Calculated properties

With rev-vdW-DF2, we obtain for CH<sub>3</sub>CCH(ads) on IrAl(110) with Al/Ir termination a minimum bond length from adsorbed-species carbon to surface iridium of 2.11 Å, a minimum bond length from adsorbed-species carbon to surface aluminum of 2.26 Å, a C–H bond length in the adsorbate of 1.10 Å and a longest C–C bond in the adsorbed species of 1.51 Å. Calculations on cyclic CCCCHCHCH adsorbed on the Ir(211) surface with rev-vdW-DF2 yield a minimum bond length from adsorbed-species carbon to surface iridium of 1.99 Å, a longest C–C bond in the adsorbed species of 1.45 Å and a C–H bond length in the adsorbate of 1.09 Å.